Simulation summary

Crystal	Case	Theory	Remark	Thermodynamic transition level ε(+2/0) referenced to the valence band maximum of monoclinic HfO2 [eV]
O vacancy near the interface of m-HfO2(001) on a-SiO2	at a depth of 0.8 Å in monoclinic HfO2 from interface 2	DFT-HSE06	one site in one model; the defect moves or rebonds away from this site; this method missed its lab check	4.39